Simulation summary

Calculations on Ba2Ca2InGa3Al4 (I4mm) with DFT-HSE06 yield a theoretical electronic band gap of 0.00 eV.
With BEEF-vdW, we obtain for Hf2TiTe6 (C2/m) a DOS within ~0.2 eV of EF of 0.334 states/eV per atom.